DFT results

| Crystal | Case | Functional | Remark | Initial-state Zn 1s binding-energy shift (relative to its element's mean in the defect-free film) [eV] | Initial-state Zn 1s binding-energy shift (relative to the same atom without the defect) [eV] |
|---|---|---|---|---|---|
| reduced-density amorphous InGaZnO₄ (ρ = 4.75 g cm⁻³) | Zn atom (bonded to 4 O; 3.31 Å from the defect) at interstitial H (charge -1; as H on metal; nearest metals Ga at 1.6 Å, In at 2.3 Å, Zn at 2.7 Å, Ga at 3.0 Å and Ga at 3.0 Å) | DFT-r2SCAN | not checked against measurements; a learned potential made the glass; usually not the lowest form at this charge; includes a lasting rearrangement of the glass; without the cell's charged background, about 0.2 eV higher per unit of positive charge; with the core hole its sign may differ | -0.33 | -0.68 |